Relaxed structures from a DFT study of Ti on Zn's site in ZnTe (F-43m)

They can include metastable forms and reference structures, such as a clean host or a free molecule. Learned potentials proposed many of the starting structures, and made any amorphous part.

A periodic cell (Te128TiZn127, net moment 2 μB), relaxed in r2SCAN:
256
Lattice="-12.2286 12.2286 12.2286 12.2286 -12.2286 12.2286 12.2286 12.2286 -12.2286" pbc="T T T"
Zn 12.23 9.143 -9.142
Zn 9.143 12.23 -9.143
Te 7.643 7.644 -7.643
Te 13.762 7.623 -7.623
Te 10.698 10.699 -7.641
Te 7.623 13.763 -7.623
Zn 6.115 6.116 -6.115
Zn 12.226 6.102 -6.102
Zn 9.171 9.171 -6.113
Zn 6.102 12.227 -6.102
Te 7.646 4.588 -4.588
Te 13.757 4.578 -4.578
Te 4.588 7.647 -4.588
Te 10.7 7.642 -4.584
Te 7.642 10.7 -4.584
Te 4.578 13.758 -4.578
Zn 6.119 3.06 -3.059
Zn 12.227 3.053 -3.052
Zn 18.341 3.057 -3.057
Zn 3.059 6.12 -3.059
Zn 9.173 6.115 -3.056
Zn 15.284 6.113 -3.055
Zn 6.115 9.173 -3.056
Zn 12.228 9.171 -3.057
Zn 3.052 12.228 -3.052
Zn 9.171 12.229 -3.057
Zn 6.113 15.285 -3.055
Zn 3.057 18.342 -3.057
Te 1.591 1.592 -1.591
Te 7.642 1.529 -1.528
Te 13.758 1.527 -1.526
Te 19.87 1.53 -1.529
Te 4.605 4.606 -1.533
Te 10.699 4.585 -1.527
Te 16.813 4.586 -1.528
Te 1.528 7.643 -1.528
Te 7.65 7.65 -1.529
Te 13.756 7.643 -1.528
Te 4.585 10.7 -1.527
Te 10.701 10.702 -1.529
Te 1.526 13.758 -1.526
Te 7.643 13.757 -1.528
Te 4.586 16.813 -1.528
Te 1.529 19.87 -1.529
Ti 0 0 0.001
Zn 6.113 0 0.001
Zn 12.228 0 0
Zn 18.343 0 0
Zn 3.085 3.086 -0.001
Zn 9.17 3.057 0
Zn 15.286 3.057 0
Zn 0 6.114 0
Zn 6.126 6.127 0.002
Zn 12.228 6.114 0
Zn 3.057 9.171 0
Zn 9.176 9.176 0.001
Zn -0.001 12.229 0
Zn 6.114 12.229 0
Zn 3.057 15.286 0.001
Zn 0 18.343 0
Te 7.642 -1.528 1.529
Te 13.758 -1.527 1.527
Te 19.869 -1.53 1.53
Te 4.587 1.53 1.53
Te 10.698 1.527 1.527
Te 16.814 1.529 1.529
Te 1.529 4.588 1.53
Te 7.643 4.586 1.529
Te 13.757 4.585 1.528
Te -1.529 7.643 1.529
Te 4.586 7.644 1.529
Te 10.701 7.643 1.529
Te 1.526 10.699 1.527
Te 7.643 10.701 1.529
Te -1.527 13.758 1.527
Te 4.585 13.757 1.528
Te 1.528 16.815 1.529
Te -1.53 19.87 1.53
Te 1.591 -1.591 1.592
Te -1.592 1.592 1.592
Zn 6.119 -3.059 3.06
Zn 12.227 -3.053 3.053
Zn 18.341 -3.057 3.058
Zn 3.085 -0.001 3.086
Zn 9.17 0 3.058
Zn 15.286 0 3.058
Zn -0.002 3.086 3.086
Zn 6.115 3.058 3.058
Zn 12.229 3.053 3.053
Zn 18.337 3.06 3.06
Zn -3.06 6.12 3.06
Zn 3.057 6.116 3.058
Zn 9.172 6.114 3.056
Zn 15.284 6.115 3.057
Zn -0.001 9.171 3.058
Zn 6.113 9.173 3.056
Zn 12.228 9.171 3.058
Zn -3.054 12.228 3.053
Zn 3.052 12.23 3.053
Zn 9.171 12.229 3.058
Zn 0 15.286 3.058
Zn 6.115 15.284 3.057
Zn -3.058 18.342 3.058
Zn 3.059 18.337 3.06
Te 7.646 -4.588 4.589
Te 13.757 -4.579 4.579
Te 4.605 -1.534 4.606
Te 10.699 -1.528 4.586
Te 16.813 -1.528 4.587
Te 1.529 1.53 4.588
Te 7.643 1.529 4.587
Te 13.757 1.528 4.586
Te -1.534 4.606 4.606
Te 4.585 4.586 4.586
Te 10.699 4.579 4.579
Te 16.81 4.588 4.589
Te -4.589 7.647 4.589
Te 1.528 7.644 4.587
Te 7.64 7.641 4.582
Te 13.757 7.642 4.585
Te -1.529 10.7 4.586
Te 4.578 10.7 4.579
Te 10.7 10.7 4.586
Te -4.58 13.758 4.579
Te 1.527 13.757 4.586
Te 7.642 13.757 4.585
Te -1.529 16.813 4.587
Te 4.588 16.81 4.589
Zn 6.115 -6.116 6.116
Zn 12.226 -6.102 6.103
Zn 3.059 -3.06 6.12
Zn 9.173 -3.056 6.115
Zn 15.285 -3.055 6.114
Zn -0.001 0 6.115
Zn 6.126 0.002 6.127
Zn 12.228 0 6.115
Zn -3.06 3.06 6.12
Zn 3.057 3.058 6.116
Zn 9.172 3.056 6.114
Zn 15.284 3.056 6.115
Zn -6.116 6.116 6.116
Zn 0.001 6.127 6.127
Zn 6.113 6.113 6.114
Zn 12.23 6.102 6.103
Zn -3.057 9.173 6.115
Zn 3.055 9.173 6.114
Zn 9.169 9.169 6.109
Zn -6.103 12.227 6.103
Zn -0.001 12.229 6.115
Zn 6.102 12.231 6.103
Zn -3.056 15.285 6.114
Zn 3.056 15.284 6.115
Te 7.643 -7.644 7.644
Te 13.762 -7.623 7.624
Te 4.588 -4.588 7.647
Te 10.7 -4.585 7.643
Te 1.528 -1.529 7.643
Te 13.756 -1.529 7.644
Te -1.529 1.529 7.643
Te 4.586 1.529 7.644
Te 10.701 1.529 7.644
Te -4.589 4.588 7.647
Te 1.528 4.587 7.644
Te 7.64 4.582 7.641
Te 13.757 4.585 7.643
Te -7.644 7.644 7.644
Te 4.582 7.641 7.641
Te 10.695 7.624 7.624
Te -4.586 10.7 7.643
Te 1.528 10.701 7.644
Te 7.623 10.695 7.624
Te -7.624 13.763 7.624
Te -1.53 13.756 7.644
Te 4.584 13.757 7.643
Te 7.649 -1.529 7.65
Te -1.53 7.65 7.65
Zn 12.23 -9.143 9.143
Zn 12.227 9.143 9.143
Zn -9.144 12.23 9.143
Zn 9.143 12.228 9.143
Zn 9.171 -6.113 9.171
Zn 6.114 -3.056 9.173
Zn 12.228 -3.058 9.172
Zn 3.057 0 9.171
Zn 9.175 0.001 9.176
Zn -0.001 3.058 9.171
Zn 6.113 3.056 9.173
Zn 12.228 3.058 9.172
Zn -3.057 6.115 9.174
Zn 3.055 6.114 9.173
Zn 9.169 6.109 9.169
Zn -6.114 9.171 9.172
Zn 0 9.176 9.176
Zn 6.109 9.169 9.169
Zn -3.059 12.229 9.172
Zn 3.057 12.229 9.172
Te 10.637 10.638 10.638
Te 10.698 -7.641 10.699
Te 7.642 -4.585 10.7
Te 4.585 -1.528 10.7
Te 10.701 -1.53 10.702
Te 1.526 1.527 10.699
Te 7.643 1.529 10.701
Te -1.528 4.586 10.7
Te 4.578 4.579 10.7
Te 10.7 4.586 10.7
Te -4.586 7.643 10.701
Te 1.528 7.644 10.701
Te 7.623 7.624 10.695
Te -7.642 10.699 10.699
Te -1.531 10.702 10.702
Te 4.586 10.7 10.7
Zn 9.143 -9.143 12.23
Zn 6.102 -6.102 12.227
Zn 3.052 -3.053 12.228
Zn 9.171 -3.058 12.229
Zn 0 0 12.229
Zn 6.114 0 12.229
Zn -3.053 3.053 12.228
Zn 3.052 3.053 12.23
Zn 9.171 3.058 12.229
Zn -6.103 6.102 12.227
Zn -0.001 6.115 12.229
Zn 6.102 6.103 12.231
Zn -9.144 9.143 12.231
Zn 9.143 9.143 12.228
Zn -3.059 9.172 12.229
Zn 3.057 9.172 12.229
Te 7.623 -7.623 13.763
Te 4.578 -4.579 13.758
Te 1.526 -1.527 13.759
Te 7.643 -1.529 13.757
Te -1.527 1.527 13.759
Te 4.585 1.528 13.757
Te -4.579 4.579 13.758
Te 1.527 4.585 13.758
Te 7.642 4.585 13.757
Te -7.624 7.623 13.763
Te -1.529 7.644 13.757
Te 4.584 7.643 13.757
Zn 6.113 -3.055 15.285
Zn 3.057 0 15.287
Zn 0 3.058 15.287
Zn 6.114 3.056 15.284
Zn -3.056 6.114 15.285
Zn 3.056 6.115 15.284
Te 4.586 -1.528 16.814
Te 1.528 1.529 16.815
Te -1.529 4.587 16.814
Te 4.588 4.588 16.811
Zn 3.057 -3.057 18.342
Zn 0 0 18.343
Zn -3.058 3.058 18.342
Zn 3.059 3.06 18.338
Te 1.529 -1.53 19.87
Te -1.53 1.53 19.87
